First-principles data

Task: estimate the PBE result for AlTaO$_4$ (P2/c).
Answer: closest interatomic contact involving aluminum 1.914 angstrom